Task: estimate the PBEsol result for C at the N position (site 6 of 6) in In$_{2}$Ga$_{3}$AlN$_{6}$ (indium gallium aluminum nitride) (P3m1) (1-in-24 replacement).
Answer: substitutional energy 3.43 eV

Q: What does r²SCAN+SOC give for Pd substituting for Pt (site 2 of 3) in Pt3NiAl6 (P3m1) (1 in 9) (remark: doubtful: it includes the strain energy of another functional's geometry)?
A: The substitutional energy is 0.63 eV.